First-principles data

crystal, case, functional, nearest surface Ir distance from adsorbate I [Å], I–H bond length in the adsorbate [Å]
HI adsorbed on Ir(111) precovered with hexafluoroacetylacetonate at 1.9 per nm², "1.61 nm² cell, hfac: hexafluoroacetylacetonate", rev-vdW-DF2, 2.69, 1.65